Pb2HfO6 [Pbcn] / HSE / calculated band gap: 2.04 eV
HgMnTeO6 [P321] / r2SCAN+U / calculated band gap: 0.79 eV
Ac4O3I4 [Pmm2] / HSE / calculated band gap: 0.88 eV
LaMoN3 [R-3c] / r²SCAN / calculated band gap: 0.00 eV
La3BiO2S4 [P21/m] / G0W0 with spin-orbit coupling / calculated band gap: 2.72 eV
Bi4MgS7 [P-3m1] / HSE06 with spin-orbit coupling / calculated band gap: 0.72 eV
CsGaS2-mC16 / QSGW / calculated band gap: 5.93 eV
LuIn(BO3)2 [R-3] / DD-r2SCANH with spin-orbit coupling / calculated band gap: 7.34 eV
Ti4Nb2HgB10O2 [P-6m2] / r²SCAN / calculated band gap: 0.00 eV
EuB2O4 [C2/c] / HSE / calculated band gap: 3.22 eV
Ag2Al4AsPS4 [Pmc21] / HSE / calculated band gap: 2.60 eV
Cu14MgHg6In13BS35 [P1] / r2SCANh / calculated band gap: 0.80 eV
Li2U3V2O15 [I41/amd] / HSE / calculated band gap: 4.27 eV
In19As14Te7 [P31m] / r2SCAN+rVV10 / calculated band gap: 0.00 eV
NdAgCl4 [P3] / r2SCAN+rVV10 (remark: 4f levels left out) / calculated band gap: 3.88 eV
InVO2F4 [P2/c] / HSE / calculated band gap: 3.27 eV
Pr2PdO4 [I4/mmm] / HSE (remark: 4f levels left out) / calculated band gap: 0.57 eV
WPt2 [Immm] / r²SCAN / calculated band gap: 0.00 eV
Cu2ZrO4 [I41/a] / r2SCAN+U / calculated band gap: 1.58 eV
Sc3Ni7B2 [R-3m] / r²SCAN / calculated band gap: 0.00 eV
NaGdI4 [P2/c] / HSE / calculated band gap: 3.98 eV
ordered Ge0.5Si0.5O2 [C2] / HSE / calculated band gap: 6.16 eV
Ca4Ni3Rh3Ga2 [R-3m] / r²SCAN / calculated band gap: 0.00 eV
Zr3GeO8 [I-42m] / HSE / calculated band gap: 5.73 eV